ZrRhCuSi2 (I-4m2) / PBEsol+DMFT / largest lasting moment of a d shell in the paramagnet 0.069 μB / largest instantaneous moment of a d shell 1.129 μB / mass enhancement of the quasiparticles 1.026
orthorhombic Ti₂NbPt₃ (Imma) / PBEsol+DMFT / largest lasting moment of a d shell in the paramagnet 0.296 μB / largest instantaneous moment of a d shell 1.735 μB / mass enhancement of the quasiparticles 1.209
tetragonal PbTiO₃ (P4mm), Ti-site Cu (CuTi), 1/8 substitution / PBEsol+DMFT / largest lasting moment of a d shell in the paramagnet 0.689 μB / largest instantaneous moment of a d shell 0.897 μB
Fe2Al (I41/amd), (110) surface, 5.0 Å film / PBEsol+DMFT / largest lasting moment of a d shell in the paramagnet 2.458 μB / largest instantaneous moment of a d shell 2.696 μB
orthorhombic SrNiO₃ (Pnma) / PBEsol+DMFT / largest lasting moment of a d shell in the paramagnet 0.084 μB / largest instantaneous moment of a d shell 1.221 μB / mass enhancement of the quasiparticles 1.188
TiNbCo5Al (P4/mmm) / PBEsol+DMFT / largest lasting moment of a d shell in the paramagnet 0.417 μB / largest instantaneous moment of a d shell 1.736 μB
HfTiAg2 (P4mm), Nb substituting for Hf, 1 in 8 / PBEsol+DMFT / largest lasting moment of a d shell in the paramagnet 0.136 μB / largest instantaneous moment of a d shell 1.809 μB
cubic NbCo₄Au (F-43m) / PBEsol+DMFT / largest lasting moment of a d shell in the paramagnet 0.568 μB / largest instantaneous moment of a d shell 1.762 μB
monoclinic MgRuGa₂ (P2₁/c) / PBEsol+DMFT / largest lasting moment of a d shell in the paramagnet 0.079 μB / largest instantaneous moment of a d shell 1.390 μB / mass enhancement of the quasiparticles 1.080
cubic NbO (Pm-3m), Nb-site Rh (RhNb), 1/12 substitution / PBEsol+DMFT / largest lasting moment of a d shell in the paramagnet 0.924 μB / largest instantaneous moment of a d shell 1.582 μB
zinc-blende InSb (F-43m), Ru substituting for In, 1 in 16 / PBEsol+DMFT / largest lasting moment of a d shell in the paramagnet 0.305 μB / largest instantaneous moment of a d shell 1.426 μB
TiNbFe4 (F-43m), neutral Fe-on-Nb antisite, 24-atom cell / PBEsol+DMFT / largest lasting moment of a d shell in the paramagnet 2.279 μB / largest instantaneous moment of a d shell 2.628 μB
rhombohedral GeAs₂Te₄ (R-3m), Te-site Pd (PdTe) (3-fold site), 1/16 substitution / PBEsol+DMFT / largest lasting moment of a d shell in the paramagnet 0.021 μB / largest instantaneous moment of a d shell 0.710 μB
tetragonal Hf₂NbTe₂ (I4/mmm) / PBEsol+DMFT / largest lasting moment of a d shell in the paramagnet 0.120 μB / largest instantaneous moment of a d shell 1.725 μB / mass enhancement of the quasiparticles 1.060
orthorhombic Mn₃Pt₂Ni₅ (Pmmm) / PBEsol+DMFT / largest lasting moment of a d shell in the paramagnet 3.649 μB / largest instantaneous moment of a d shell 3.784 μB
tetragonal Ti₂Fe₂IrRhAl₂ (P-4m2) / PBEsol+DMFT / largest lasting moment of a d shell in the paramagnet 0.078 μB / largest instantaneous moment of a d shell 1.644 μB
rhombohedral Mn₂Pd₄InSn (R-3m) / PBEsol+DMFT / largest lasting moment of a d shell in the paramagnet 3.937 μB / largest instantaneous moment of a d shell 4.021 μB
stannite Cu₂HgSiTe₄ (I-42m), Cu-site Nb (NbCu), 1/8 substitution / PBEsol+DMFT / largest lasting moment of a d shell in the paramagnet 0.972 μB / largest instantaneous moment of a d shell 1.826 μB
orthorhombic MgScTiS₄ (Imma), Ti-site Sn (SnTi), 1/4 substitution / PBEsol+DMFT / largest lasting moment of a d shell in the paramagnet 0.967 μB / largest instantaneous moment of a d shell 1.561 μB
tetragonal FePt₂Ni (P4mm), neutral Fe vacancy (VFe), 32-atom supercell / PBEsol+DMFT / largest lasting moment of a d shell in the paramagnet 2.590 μB / largest instantaneous moment of a d shell 2.810 μB
bcc Cr, Pt at a substitutional site (PtCr), 1/32 substitution / PBEsol+DMFT / largest lasting moment of a d shell in the paramagnet 0.201 μB / largest instantaneous moment of a d shell 1.959 μB
cubic MgPtNiAl (F-43m), (110) slab, film thickness 4.3 Å / PBEsol+DMFT / largest lasting moment of a d shell in the paramagnet 0.061 μB / largest instantaneous moment of a d shell 0.925 μB / mass enhancement of the quasiparticles 1.194
tetragonal NbW (P4/nmm) / PBEsol+DMFT / largest lasting moment of a d shell in the paramagnet 0.066 μB / largest instantaneous moment of a d shell 1.719 μB / mass enhancement of the quasiparticles 1.050
CuAl2-type FeSn₂, Fe-site Ti (TiFe), 25% Ti doping / PBEsol+DMFT (remark: not the ground state) / largest lasting moment of a d shell in the paramagnet 1.944 μB / largest instantaneous moment of a d shell 2.326 μB
tetragonal CaCrMnP₂ (I-4m2), Ca-site Sr (SrCa), 1/5 substitution / PBEsol+DMFT / largest lasting moment of a d shell in the paramagnet 1.566 μB / largest instantaneous moment of a d shell 2.382 μB
YRhPO (P4/nmm) / PBEsol+DMFT / largest lasting moment of a d shell in the paramagnet 0.120 μB / largest instantaneous moment of a d shell 1.205 μB / mass enhancement of the quasiparticles 1.108
rhombohedral SrB₂MnO₆ (R-3), neutral B-on-Mn antisite (BMn), 40-atom supercell / PBEsol+DMFT / largest lasting moment of a d shell in the paramagnet 2.945 μB / largest instantaneous moment of a d shell 3.158 μB
FeGa5 (I4/mcm), Si substituting for Ga (2-fold site), 1 in 20 / PBEsol+DMFT / largest lasting moment of a d shell in the paramagnet 0.492 μB / largest instantaneous moment of a d shell 1.741 μB
monoclinic MgCr₅Te₃Se₅ (Cm) / PBEsol+DMFT / largest lasting moment of a d shell in the paramagnet 3.916 μB / largest instantaneous moment of a d shell 4.055 μB
cubic ZrV₂O₇ (Pa-3), O-site H (H_O) (next to 1 V), 1/28 substitution / PBEsol+DMFT / largest lasting moment of a d shell in the paramagnet 0.957 μB / largest instantaneous moment of a d shell 1.654 μB
RuAl8 (I4/mmm) / PBEsol+DMFT / largest lasting moment of a d shell in the paramagnet 0.044 μB / largest instantaneous moment of a d shell 1.409 μB / mass enhancement of the quasiparticles 1.027
cubic BaSrTaNbO₆ (F-43m) / PBEsol+DMFT / largest lasting moment of a d shell in the paramagnet 0.358 μB / largest instantaneous moment of a d shell 1.575 μB / mass enhancement of the quasiparticles 1.265